[MACE-MPA-0 (machine-learned potential)] rhombohedral CaMgSn₂O₆ (space group R3): K0 = 129 GPa